DFT results

| Crystal | Space group | Case | Theory | Result |
|---|---|---|---|---|
| As4S3O | P1, #1 | ε_biax = +3% in the (001) plane, all other strains zero | r2SCAN+D3(BJ) | ΔE vs. the undeformed cell 10.76 meV/atom; avg. in-plane stress (+ = tension) 2.399 GPa |
| SiSSe | C2/m | -4.5% biaxial strain in the (001) plane | rVV10 | ΔE vs. the undeformed cell 26.64 meV/atom; avg. in-plane stress (+ = tension) -3.976 GPa |
| YRhTe | F-43m, #216 | ε_biax = -2.4% in the (111) plane, all other strains zero | PBEsol | ΔE vs. the undeformed cell 22.22 meV/atom; avg. in-plane stress (+ = tension) -6.966 GPa |
| Cs2AgAuTe2 | P-6m2 | +0.5% uniaxial strain along [0001] | LDA | ΔE vs. the undeformed cell 0.082 meV/atom; uniaxial normal stress (compression negative) 0.170 GPa |
| HgMoO4 | C2/c | +1.2% biaxial strain in the (100) plane | MACE-MPA-0 (machine-learned potential) | ΔE vs. the undeformed cell 0.827 meV/atom; avg. in-plane stress (+ = tension) 0.716 GPa |
| zincblende aluminum nitride | - | shear strain of +2.25% between the [110] and [001] directions | MACE-MPA-0 (machine-learned potential) | ΔE vs. the undeformed cell 2.787 meV/atom; tangential stress 3.720 GPa |
| Cs2RbMg3H9 | R-3m, #166 | uniaxially strained by -2% along [11-20] | r²SCAN | ΔE vs. the undeformed cell 0.982 meV/atom; uniaxial normal stress (compression negative) -0.987 GPa |
| CsTlO2 | R-3m, #166 | biaxially strained by -1.5% in the (0001) plane | r²SCAN | ΔE vs. the undeformed cell 4.839 meV/atom; avg. in-plane stress (+ = tension) -2.897 GPa |